| crystal | space group | system | method | remark | result |
|---|---|---|---|---|---|
| m-zirconia | - | chlorine–hydrogen defect pair (Cl_O–H_i), lowest formation energy configuration for each q | HSE | not checked against measurements | CTL (+2/0) referenced to the valence band edge, cell volume changed hydrostatically by -1.5% 3.853 eV; CTL (+2/0) referenced to the valence band edge, cell volume changed hydrostatically by +1.5% 3.859 eV; thermodynamic transition level ε(+2/0) relative to the valence band maximum under -2% biaxial strain in the (001) plane 3.857 eV; thermodynamic transition level ε(+2/0) relative to the valence band maximum under +2% biaxial strain in the (001) plane 3.863 eV; (+2/0) charge transition level above the VBM at -1% strain under uniaxial stress along [100] 3.873 eV; (+2/0) charge transition level above the VBM at +1% strain under uniaxial stress along [100] 3.812 eV |
| HfSi | Pnma | (201) surface, outer planes as cut: Si/HfSi/Hf/Hf at depths of 0.0/0.6/1.2/1.4 Å, axes: 6.9 × 3.8 × 5.2 Å | optB88-vdW//rev-vdW-DF2 | not checked against measurements | electron work function 4.59 eV |
| rearranged form of amorphous SiO2 with F | - | one impact of a neutral 25 eV Ar atom, incident along the normal, on a line that passes 0.81 Å from F at the top and 1.47 Å from Si 1.3 Å below the top, slab at 0 K | r2SCAN molecular dynamics | the total energy wasn't well conserved; one trajectory, not a mean; a learned potential made the glass | kinetic energy of the remaining atoms at the end of the simulation (588 fs) 4.32 eV; ΔPE at the last time step (588 fs) 6.60 eV; energy dissipated by the damping representing the surrounding solid by the end of the 588 fs run 14.57 eV |
| wurtzite AlN with Nd on 16.7% of the cation sites | - | stress-free, one quasi-random Al40Nd8N48 cell | r2SCAN+rVV10 | - | mass density 4.297 g/cm³; effective frequency of polar phonons polarised perpendicular to c 561 cm-1; effective polar phonon frequency along the c axis 506 cm-1 |
| Pt adatom on free-standing DV-graphene with 4 rim C atoms exchanged for N | - | as adsorbed | r2SCAN+rVV10 | this method missed its lab check | out-of-plane distance from the center plane of the sheet 0.01 Å |
| diamond cubic silicon | - | technetium interstitial (Tc_i), lowest formation energy configuration for each q | r²SCAN | - | ΔV_rel (q = +1, EF = EV) 2.0 Å^3; ΔV_rel (q = +1, EF = EC) -0.8 Å^3; ∂E^f/∂ε_biax, (001) plane, tensile ε > 0, q = +1, EF = VBM -16 meV/%; dE_f/dε (uniaxial stress ∥ [110], tensile ε > 0, q = +1, EF = E_VBM) -7 meV/% |
| a-Al2O3 with an OH site density of 7.2 sites/nm² | - | reaction C3H9OSi* + H2O → C3H10OSi + OH* at a full inhibitor layer of (dimethylamino)trimethylsilane (bound by SiMe3(NMe2) + H* → SiC3H9* + C2H7N; 2.7 per nm²), 1.11 nm² slab cell, gas phase at 10 Pa | transition-state theory on HSE06-D3(BJ)//r2SCAN+rVV10 | r2SCAN+rVV10 missed its lab check on layers' densities and losses; a higher saddle may lie on the way; one patch of a glass that a learned potential made; other bonds change too; the slab has a lower form | Arrhenius activation energy for reaction from the adsorbed state (250 °C) 1.25 eV; log10 of the rate constant from the adsorbed state in s⁻¹ at 250 °C 0.6; log10 of the rate constant of the reverse reaction in s⁻¹ at 250 °C 5.7; log10 of the reaction probability per impingement at T = 250 °C -9.9 |
| tetragonal (P42/nmc) Hf0.5Zr0.5O2 with Ca on 3.12% of the cation sites and compensating vacancies on 1.56% of the O sites | - | clamped to the polar phase's (001) plane at 0% biaxial strain, in its own lowest orientation, one quasi-random Zr16Hf15CaO63 cell | r2SCAN+rVV10 | - | average transverse effective charge Z*T of Ca 2.53 e; average transverse effective charge Z*T of Hf 5.25 e; average transverse effective charge Z*T of Zr 5.38 e; average transverse effective charge Z*T of O -2.65 e |
| first transition state in the aqueous cleavage of the Sn-N bond of Sn(OH)3-NHSn(OH)3 (a cluster model of the oxidised surface of a nitride of Sn) by HF | - | 3 further explicit waters, etchant at 1 mol/L, a path on which the metal first binds the new group; at this point: Sn-F forms, Sn-O breaks and H transfer | B3LYP-D4/C-PCM | - | d(Sn–N) for the bond to the leaving group 2.114 Å; imag. freq. (abs. value) 94 cm-1; Sn-F distance (forming bond) 2.626 Å; angle between the incoming and leaving groups at the reaction center 73 ° |
| ZrSiO4 | I41/amd | Sc on Zr's site, with the pure elements as reservoirs | HSE | a hybrid suits this metal reservoir poorly; not checked against measurements | defect formation energy E^f for a mid-gap Fermi level 0.81 eV; equilibrium charge state for a mid-gap Fermi level -1 e; formation energy E_f of the defect with charge +1 for a Fermi level at the top of the valence band 2.85 eV; formation energy E_f of the defect with charge -1 for a Fermi level at the top of the valence band 4.03 eV |
| wurtzite AlN co-doped with Zn (8.33% of cation sites) and Ge (8.33% of cation sites) | - | fully relaxed, single Al40Zn4Ge4N48 SQS | r2SCAN+rVV10 | - | mass density 3.779 g/cm³; effective frequency of polar phonons polarised perpendicular to c 647 cm-1; effective polar phonon frequency along the c axis 597 cm-1 |
| B20 RhSn | - | r²SCAN geometry | HSE | - | areal ballistic conductance for transport normal to the (001) plane 0.143 ×10¹⁵ S/m²; areal ballistic conductance for transport normal to the (110) plane 0.145 ×10¹⁵ S/m²; areal ballistic conductance for transport normal to the (111) plane 0.147 ×10¹⁵ S/m² |